{"formula": "bare p(2x2) Ge(100) slab with buckled Ge–Ge dimers", "case": "band of the skeletal bend at N bonded to two C, Ge and Hf (mixed with the Ge-N stretch of N bonded to two C, Ge and Hf; skeletal bend at Hf bonded to two Ge and three N; the 2nd highest in wavenumber of 3 such; 3 modes per cell) at the reacting site after the step Hf(NEtMe)4 → Hf(NEtMe)3* + NEtMe*, 1.3 nm² cell", "xc": "rev-vdW-DF2", "remark": "not checked against measurements; the product may have lower forms", "IR intensity per cell from the dynamic dipole normal to the surface [km/mol]": 7.6}
{"formula": "yttrium-doped wurtzite AlN (8.33% of cation sites)", "case": "(0001) film at +3% biaxial strain, one quasi-random Al44Y4N48 cell, uniform polarization reversal through the layered hexagonal structure", "xc": "DFT (PBEsol)", "remark": "the same calculation in r2SCAN+rVV10 missed its lab check; real films switch at far lower fields", "intrinsic coercive field from the maximum slope of the switching path, forward [MV/cm]": 19.2, "intrinsic switching field from the maximum slope of the energy path, backward [MV/cm]": 19.2}
{"formula": "Sn diffusion along the Cu(111)/Ru(0001) coincidence interface", "case": "matched at 13:12 surface cells, rotated by 16.1°, Ru strained by -2.7% and -2.7%", "xc": "r2SCAN meta-GGA", "remark": "this method missed its lab check; an idealized interface", "segregation energy referenced to the solute's lowest-energy site in bulk Cu (negative values favor segregation) [eV]": -0.45}
{"formula": "conversion of one adsorbed N2H4 to 2 adsorbed NH2 species on the iridium (111) surface precovered by CH2CHCH2 at an areal density of 2.9 per nm²", "case": "1.03 nm² cell", "xc": "r2SCAN+rVV10//rev-vdW-DF2", "remark": "the same calculation in rev-vdW-DF2 missed its lab check on clean surfaces' barriers; the layer rearranges into a higher form than its reference, and a lower one may exist; any barrier to entering the layer is left out", "transition-state level on the energy profile, with the gas-phase reactant as zero [eV]": -1.05}